Formula & Space group & Theory & Result \\
\hline
RhCu & P4/nmm & r²SCAN & E$_f$ 0.0 eV per atom \\
Y$_2$Se & Cmcm & r²SCAN+rVV10 & unscreened Drude plasma frequency ħω_p 2.61 eV; minimum principal-axis bare plasma energy ħω_p,min 2.16 eV; lowest-energy plasmon 13.18 eV; opaque-surface solar absorptance α$_{sol}$ 59 %; daylight transmittance of a 10 nm film 42 %; spectral width of the hyperbolic regime 0.00 eV \\
V$_4$SiTe$_4$S$_4$ & F$\bar{4}$3m & r²SCAN & K$_0$ 42 GPa \\
orthorhombic SiS$_2$ & - & r²SCAN+rVV10 & band gap pressure coefficient -171 meV/GPa; computed slope of E$_g$ versus the natural logarithm of volume 2.09 eV; computed change in the smallest direct energy gap per unit volumetric strain 1.36 eV; modulus of hydrostatic compression 12.2 GPa \\
Sc$_5$Pt & C2/m & r²SCAN & total m$_s$ (with SOC) 1.17 μB per formula unit \\
V$_6$CN$_3$ & R3 & r²SCAN & K$_0$ 294 GPa \\
Cs$_2$LiInCl$_6$ & R$\bar{3}$m & r²SCAN+rVV10 & electric field gradient V$_{zz}$ at Li 0.028 ×10²¹ V/m²; (V$_{xx}$ − V$_{yy}$)/V$_{zz}$ at the Li site 0.00; magnitude of e²qQ/h at the Li site 0.027 MHz; highest nuclear quadrupole resonance frequency of lithium 0.013 MHz \\
Y2Sc2Si2O & I4/mmm & r²SCAN & σ$_{abs}$/V for a small spherical nanoparticle in water at λ = 400–700 nm 17 μm²/μm³; σ$_{abs}$/V for a small spherical nanoparticle in water at λ = 700–1350 nm 6.4 μm²/μm³ \\
low-temperature V$_3$O$_5$ & - & r²SCAN+U & absolute difference between majority- and minority-spin VBM energies 2.46 eV; absolute difference between majority- and minority-spin CBM energies 0.82 eV \\
Sc2Ti2CBi2 & I4/mmm & r²SCAN & magnitude of e²qQ/h at the Bi site 32.7 MHz; highest nuclear quadrupole resonance frequency of bismuth 5.41 MHz \\
ZrAuSb2 & Amm2 & r²SCAN & imaginary part of the interband dielectric function at 0.5 eV 41; imaginary part of the interband dielectric function at 0.75 eV 40; imaginary part of the interband dielectric function at 1 eV 28; imaginary part of the interband dielectric function at 1.25 eV 18; imaginary part of the interband dielectric function at 1.5 eV 20; imaginary part of the interband dielectric function at 2 eV 18 \\
Ti3AuN & Cmcm & r²SCAN & product of resistivity and electron mean free path along the least favourable axis 29.9 ×10⁻¹⁶ Ω m² \\
Ba$_2$MgZn$_4$Si$_3$ & P$\bar{4}$m2 & r²SCAN & average volume per atom 21 A^3/atom \\
ScHfPdCu & F$\bar{4}$3m & r²SCAN & bandgap calculated with spin–orbit coupling (SOC) 0.00 eV \\
SrZrPd2 & P4/mmm & r²SCAN & σ$_{abs}$/V for a small spherical nanoparticle in water at λ = 400–700 nm 27 μm²/μm³; σ$_{abs}$/V for a small spherical nanoparticle in water at λ = 700–1350 nm 5.6 μm²/μm³ \\
MgAl2O4 & Cm & r²SCAN & mean Bader effective charge Q$_B$ of Mg 1.75 e; mean Bader effective charge Q$_B$ of Al 2.58 e; mean Bader effective charge Q$_B$ of O -1.73 e \\
CuScSnSeS$_2$ & Cmcm & r²SCAN & E$_{hull}$ 102 meV/atom; cohesive energy (E$_{coh}$) 4.31 eV per atom; mass per unit volume 4.97 g/cm^3; ΔH$_f$ (incl. SOC) -1.040 eV per atom \\
La12Co6Bi & Im-3 & r²SCAN & magnetic moment per atom 0.0 Bohr magnetons per atom \\
ordered Sr$_{0.5}$Ca$_{0.5}$RhIn$_2$ & Amm2 & r²SCAN & product of resistivity and electron mean free path along the least favourable axis 27.6 ×10⁻¹⁶ Ω m² \\
CsKCo2Br6 & C2/c & r²SCAN+U+rVV10 & magnetic moment per atom 0.0 Bohr magnetons per atom \\
Cr$_2$Rh$_5$Ir & Amm2 & r²SCAN & Drude plasma energy ħΩ_p 4.29 eV; √⟨v_F²⟩ 3.13 ×10⁵ m/s; λ × ρ$_0$ 9.04 ×10⁻¹⁶ Ω m²; minimum plasma energy ħω_p 3.38 eV; largest principal value of ω$_p$ 4.69 eV; electrical resistivity times electron mean free path (ρ·λ) for transport along the best axis 7.76 ×10⁻¹⁶ Ω m² \\
ScAg$_2$Ga & F$\bar{4}$3m & r²SCAN & number of 3d electrons per scandium atom in filled states 2.0; centre of gravity of the occupied Sc 3d states with respect to the Fermi energy -1.91 eV; number of 4d electrons per silver atom in filled states 9.8; centre of gravity of the occupied Ag 4d states with respect to the Fermi energy -5.12 eV; number of 4s electrons per gallium atom in filled states 1.4; centre of gravity of the occupied Ga 4s states with respect to the Fermi energy -6.43 eV \\
MnRuGe & P$\bar{6}$2m & r²SCAN + SOC & magnetic anisotropy energy density 1.37 MJ/m³; E$_{MCA}$ 0.37 meV per magnetic atom; μ₀H_K 3.1 T; magnetic hardness parameter √(K/(μ₀M_s²)) 1.16; theoretical limit of the magnetic energy product (BH)_max 252 kJ/m³; spin magnetisation 1.13 T \\
URh5Zn2 & I4/mmm & r²SCAN & σ$_{abs}$/V for a small spherical nanoparticle in water at λ = 400–700 nm 8.3 μm²/μm³; σ$_{abs}$/V for a small spherical nanoparticle in water at λ = 700–1350 nm 3.0 μm²/μm³ \\
SrYPd2In4 & Amm2 & r²SCAN & mean Bader effective charge Q$_B$ of Sr 1.33 e; mean Bader effective charge Q$_B$ of Y 1.66 e; mean Bader effective charge Q$_B$ of Pd -1.17 e; mean Bader effective charge Q$_B$ of In -0.17 e \\
Sr$_2$MgPd$_4$Al$_3$ & P$\bar{4}$m2 & r²SCAN & E$_f$ -0.7 eV per atom \\
Eu$_2$YbWO$_6$ & C2/m & r²SCAN+U & magnetic moment per atom 1.4 Bohr magnetons per atom \\
BaLaRh2N2 & P-4m2 & r²SCAN & average volume per atom 19 A^3/atom \\
Cd2SnCl8 & I-42m & r²SCAN + SOC & valence-band split-off energy 0.092 eV; magnitude of the valence-band spin splitting 0.00 meV; spin splitting Δ$_{CB}$ 0.00 meV \\
Cu$_8$Au$_4$Ge & Pmm2 & r²SCAN & mean Bader effective charge Q$_B$ of Cu 0.20 e; mean Bader effective charge Q$_B$ of Au -0.43 e; mean Bader effective charge Q$_B$ of Ge 0.09 e \\
LuAg$_6$O$_8$Cl & Fm$\bar{3}$m & r²SCAN & average volume per atom 15 A^3/atom \\
C$_{28}$H$_{22}$CuN$_4$O$_6$ & P$\bar{1}$ & r²SCAN+rVV10 & m$_h$ at 5° to the (100) plane normal 25 m_e \\